Calculated properties

At the MS2 level, Cs2Na2PBr [P4mm, No. 99] (remark: doubtful: it includes the strain energy of another functional's geometry) shows an energy of formation of -0.83 eV/atom.

At the DFT-PBE level, SrIrCoAs2 [P3221, No. 154] shows an energy of formation of -0.60 eV/atom.